Calculated properties

r²SCAN+rVV10 with HSE06 band edges predicts that Vac_Se in tetragonal Cd₂SeS in P-4m2 (remark: further charges may be stable) has an E(2+/0) - E_VBM of 0.91 eV and an E_CBM - E(2+/0) of 0.85 eV.
r2SCAN gives neutral Vac_O in tetragonal BST50 in I4mm (site 4b at 0 0.5 0.01, O-rich) a defect formation enthalpy ΔH_f of 5.2 eV.
r2SCAN predicts that a (1 1 1)-oriented cubic DyPd₂Sn surface in Fm-3m (outermost layer half a layer of Dy, subsurface Pd) has a surface energy σ of 1.3 J/m².
r²SCAN+rVV10 gives triclinic C₁₂H₁₂Eu₂O₁₆ in P-1 a total magnetic moment per atom of 0.1 Bohr magnetons per atom.
r2SCAN predicts that the (100) surface of Ti6Pt7Al16 in Fm-3m (ending in half a plane of Pt over Ti) has a shift of the outer Pt atoms toward the vacuum, relative to the slab midplane of -0.44 Å.
r2SCAN gives the (10-11) surface of Ba6Ga5N in R-3c (ending in Ba (out of Ba2Ga) over Ba and N) a work function Φ of 2.4 eV.
r2SCAN gives a (0 0 1)-oriented tetragonal LiNbWO₆ surface in P-42₁m (outermost layer Li, subsurface 2 O, from the bulk band edges) an electron affinity χ of 3.9 eV.
r2SCAN predicts that a (1 0 0)-oriented orthorhombic calcium tantalum oxynitride surface in Pmc2₁ (outermost layer CaO, subsurface O, from the bulk band edges) has an ionization potential (IP) of 3.1 eV.
r2SCAN gives the (101) surface of Nb3Si in I-4 (ending in Nb over Si) a work function Φ of 3.9 eV.
r2SCAN gives a (2 0 1)-oriented tetragonal Gd₂Cu₂Cd surface in P4/mbm (outermost layer Cu, subsurface Gd) a surface energy σ of 1.1 J/m².
r²SCAN+rVV10 with HSE06 band edges gives Te_Bi in trigonal CaMg₂Bi₂ in P-3m1 (in the growth that favours it most) (remark: further charges may be stable) a formation energy (E_F = E_g/2) of 0.48 eV.
r²SCAN+rVV10 predicts that a (10-12)-oriented trigonal SrMn₂Sb₂ surface in P-3m1 (outermost layer Sb, subsurface Mn) has an on-site magnetic moment μ of the outermost Mn atoms of 4.35 μ_B.